Computed values

Compound  System  Functional  Remark  Result
a-In–Ga–Zn–O with cation ratio In:Ga:Zn = 1:3:6  Ga atom (neighbours O at 1.82, 1.83, 1.91 and 2.21 Å; nearest metal Zn at 3.02 Å; 1.85 Å from the defect) at an O vacancy (charge +1; the missing O was bonded to 1 Ga and 2 Zn; nearest metals Zn at 1.8 Å, Ga at 1.8 Å, Ga at 2.8 Å, Zn at 2.9 Å and Zn at 3.4 Å)  HSE06 on r²SCAN geometries  not checked against measurements; a learned potential made the glass; it may ionize in a larger cell; this method's Ga and In couplings were 30 to 70% too small in two measured radicals; the isotropic part lacks core polarization; this form is never the stable one in HSE06  isotropic ⁶⁹Ga hyperfine coupling 860 MHz; principal ⁶⁹Ga hyperfine value (smallest in size) 822 MHz; principal ⁶⁹Ga hyperfine value (middle in size) 823 MHz; principal ⁶⁹Ga hyperfine value (largest in size) 935 MHz
amorphous gallium-zinc oxide (5:1 Ga:Zn)  Ga atom (neighbours O at 1.87, 1.88, 1.98, 1.99 and 2.01 Å; nearest metal Ga at 2.71 Å; 4.67 Å from the defect) at an O vacancy holding one H (charge 0; as H on metal; the missing O was bonded to 3 Ga and 1 Zn; nearest metals Ga at 1.6 Å, Ga at 1.9 Å, Ga at 2.3 Å, Zn at 2.7 Å and Ga at 3.4 Å)  r2SCAN meta-GGA  not checked against measurements; a learned potential made the glass; this method's Ga and In couplings were 30 to 70% too small in two measured radicals; the isotropic part lacks core polarization; this form is never the stable one in HSE06  isotropic ⁶⁹Ga hyperfine coupling 28.8 MHz; principal ⁶⁹Ga hyperfine value (smallest in size) 27.8 MHz; principal ⁶⁹Ga hyperfine value (middle in size) 27.9 MHz; principal ⁶⁹Ga hyperfine value (largest in size) 30.7 MHz
amorphous indium-gallium oxide (1:5 In:Ga)  Ga atom (neighbours O at 1.82, 1.88, 1.88 and 1.88 Å; nearest metal Ga at 3.02 Å; 4.72 Å from the defect) at an O vacancy holding one H (charge 0; as H on metal; the missing O was bonded to 1 In and 2 Ga; nearest metals Ga at 1.9 Å, In at 2.1 Å, Ga at 2.1 Å, Ga at 3.1 Å and Ga at 3.6 Å)  HSE06 on r²SCAN geometries  not checked against measurements; a learned potential made the glass; this method's Ga and In couplings were 30 to 70% too small in two measured radicals; the isotropic part lacks core polarization; this form is never the stable one in HSE06  isotropic ⁶⁹Ga hyperfine coupling 110 MHz; principal ⁶⁹Ga hyperfine value (smallest in size) 105 MHz; principal ⁶⁹Ga hyperfine value (middle in size) 105 MHz; principal ⁶⁹Ga hyperfine value (largest in size) 119 MHz
amorphous InGaZnO₄ with a low mass density of 5.53 g cm⁻³  metal with the most spin at an O vacancy (charge +1)  r2SCAN meta-GGA  not checked against measurements; a learned potential made the glass; this method's Ga and In couplings were 30 to 70% too small in two measured radicals; the isotropic part lacks core polarization; such forms are almost never the stable ones; some sites may ionize in a larger cell  isotropic ⁶⁹Ga hyperfine coupling (mean over 15 sites where that is Ga) 1480 MHz; isotropic ⁶⁹Ga hyperfine coupling (lowest of 15 sites where that is Ga) 814 MHz; isotropic ⁶⁹Ga hyperfine coupling (highest of 15 sites where that is Ga) 2850 MHz; scatter (1σ) of the isotropic ⁶⁹Ga hyperfine coupling (over 15 sites where that is Ga) 545 MHz
amorphous Ga-Zn oxide (Ga:Zn = 1:1)  Ga atom (neighbours O at 1.79, 1.84 and 1.89 Å; H at 1.70 Å; nearest metal Zn at 2.90 Å; 1.7 Å from the defect) at an O vacancy holding one H (charge 0; as H on metal; the missing O was bonded to 2 Ga and 2 Zn; nearest metals Zn at 1.9 Å, Ga at 2.1 Å, Ga at 2.1 Å, Zn at 2.3 Å and Zn at 3.2 Å)  LAK on r²SCAN geometries  not checked against measurements; a learned potential made the glass; the isotropic part lacks core polarization; this form is never the stable one in HSE06  isotropic ⁶⁹Ga hyperfine coupling 29.0 MHz; principal ⁶⁹Ga hyperfine value (smallest in size) 26.0 MHz; principal ⁶⁹Ga hyperfine value (middle in size) 26.5 MHz; principal ⁶⁹Ga hyperfine value (largest in size) 34.5 MHz
amorphous Ga2O3  Ga atom (neighbours O at 1.85, 1.88, 1.91, 1.97 and 2.02 Å; nearest metal Ga at 2.84 Å; 5.26 Å from the defect) at an O vacancy (charge +1; the missing O was bonded to 3 Ga; nearest metals Ga at 1.8 Å, Ga at 2.1 Å, Ga at 3.0 Å, Ga at 3.2 Å and Ga at 3.3 Å)  r2SCAN meta-GGA  not checked against measurements; a learned potential made the glass; this method's Ga and In couplings were 30 to 70% too small in two measured radicals; the isotropic part lacks core polarization; this form is never the stable one in HSE06  isotropic ⁶⁹Ga hyperfine coupling 28.5 MHz; principal ⁶⁹Ga hyperfine value (smallest in size) 26.9 MHz; principal ⁶⁹Ga hyperfine value (middle in size) 27.0 MHz; principal ⁶⁹Ga hyperfine value (largest in size) 31.6 MHz
amorphous In-Ga-Zn oxide (In:Ga:Zn = 1:2:1)  Ga atom (neighbours O at 1.89, 1.91, 1.91, 1.93 and 2.08 Å; nearest metal Ga at 2.81 Å; 4.93 Å from the defect) at an O vacancy (charge +1; the missing O was bonded to 1 In, 1 Ga and 1 Zn; nearest metals Ga at 1.9 Å, Zn at 2.3 Å, In at 2.5 Å, Ga at 3.2 Å and Zn at 3.2 Å)  LAK on r²SCAN geometries  not checked against measurements; a learned potential made the glass; the isotropic part lacks core polarization; this form is never the stable one in HSE06  isotropic ⁶⁹Ga hyperfine coupling 89.0 MHz; principal ⁶⁹Ga hyperfine value (smallest in size) 86.0 MHz; principal ⁶⁹Ga hyperfine value (middle in size) 86.0 MHz; principal ⁶⁹Ga hyperfine value (largest in size) 96.0 MHz
a-In–Ga–Zn–O with cation ratio In:Ga:Zn = 2:1:2  Ga atom (neighbours O at 1.86, 1.87 and 1.87 Å; nearest metal In at 3.04 Å; 1.59 Å from the defect) with the most spin in its sphere at an O vacancy (charge +1; the missing O was bonded to 2 Ga and 1 Zn; nearest metals Ga at 1.6 Å, Zn at 2.2 Å, Ga at 2.7 Å, Zn at 2.9 Å and Ga at 3.4 Å)  r2SCAN meta-GGA  not checked against measurements; a learned potential made the glass; this method's Ga and In couplings were 30 to 70% too small in two measured radicals; the isotropic part lacks core polarization; this form is never the stable one in HSE06  isotropic ⁶⁹Ga hyperfine coupling 2319 MHz; principal ⁶⁹Ga hyperfine value (smallest in size) 2246 MHz; principal ⁶⁹Ga hyperfine value (middle in size) 2247 MHz; principal ⁶⁹Ga hyperfine value (largest in size) 2466 MHz
amorphous gallium-zinc oxide (1:2 Ga:Zn)  Ga atom (neighbours O at 1.84, 1.84, 1.87 and 1.88 Å; nearest metal Ga at 3.02 Å; 2.66 Å from the defect) at interstitial H (charge 0; as H on metal; nearest metals Zn at 1.8 Å, Zn at 2.3 Å, Zn at 2.4 Å, Ga at 2.7 Å and Ga at 2.8 Å)  LAK on r²SCAN geometries  a learned potential made the glass; the structure isn't a minimum in HSE06; the isotropic part lacks core polarization; this form is never the stable one in HSE06  isotropic ⁶⁹Ga hyperfine coupling -46.6 MHz; principal ⁶⁹Ga hyperfine value (smallest in size) -45.1 MHz; principal ⁶⁹Ga hyperfine value (middle in size) -46.1 MHz; principal ⁶⁹Ga hyperfine value (largest in size) -48.6 MHz
amorphous gallium-zinc oxide (2:1 Ga:Zn)  Ga atom (neighbours O at 1.87, 1.87 and 1.87 Å; nearest metal Ga at 2.75 Å; 4.92 Å from the defect) with the most spin in its sphere at an O vacancy (charge +1; the missing O was bonded to 3 Ga; nearest metals Ga at 1.5 Å, Ga at 2.2 Å, Ga at 2.6 Å, Zn at 3.3 Å and Ga at 3.3 Å)  HSE06 on r²SCAN geometries  not checked against measurements; a learned potential made the glass; this method's Ga and In couplings were 30 to 70% too small in two measured radicals; the isotropic part lacks core polarization; this form is never the stable one in HSE06  isotropic ⁶⁹Ga hyperfine coupling 1570 MHz; principal ⁶⁹Ga hyperfine value (smallest in size) 1505 MHz; principal ⁶⁹Ga hyperfine value (middle in size) 1505 MHz; principal ⁶⁹Ga hyperfine value (largest in size) 1700 MHz
a-In–Ga–Zn–O with cation ratio In:Ga:Zn = 1:4:1  Ga atom (neighbours O at 1.89, 1.93, 1.98 and 2.18 Å; nearest metal Ga at 2.68 Å; 5.16 Å from the defect) with the most spin in its sphere at an O vacancy holding one H (charge 0; as H on metal; the missing O was bonded to 2 Ga; nearest metals Ga at 1.8 Å, Ga at 2.5 Å, Zn at 2.7 Å, Ga at 2.8 Å and Zn at 3.0 Å)  HSE06 on r²SCAN geometries  not checked against measurements; a learned potential made the glass; this method's Ga and In couplings were 30 to 70% too small in two measured radicals; the isotropic part lacks core polarization; this form is never the stable one in HSE06  isotropic ⁶⁹Ga hyperfine coupling 2812 MHz; principal ⁶⁹Ga hyperfine value (smallest in size) 2751 MHz; principal ⁶⁹Ga hyperfine value (middle in size) 2754 MHz; principal ⁶⁹Ga hyperfine value (largest in size) 2931 MHz
a-In–Ga–Zn–O with cation ratio In:Ga:Zn = 2:3:1  Ga atom (neighbours O at 1.83, 1.83 and 1.94 Å; nearest metal Ga at 2.75 Å; 1.85 Å from the defect) with the most spin in its sphere at an O vacancy (charge +1; the missing O was bonded to 2 Ga and 1 Zn; nearest metals Ga at 1.8 Å, Ga at 1.8 Å, Zn at 2.7 Å, Ga at 3.5 Å and Zn at 3.5 Å)  r2SCAN meta-GGA  not checked against measurements; a learned potential made the glass; this method's Ga and In couplings were 30 to 70% too small in two measured radicals; the isotropic part lacks core polarization; this form is never the stable one in HSE06  isotropic ⁶⁹Ga hyperfine coupling 820 MHz; principal ⁶⁹Ga hyperfine value (smallest in size) 755 MHz; principal ⁶⁹Ga hyperfine value (middle in size) 763 MHz; principal ⁶⁹Ga hyperfine value (largest in size) 942 MHz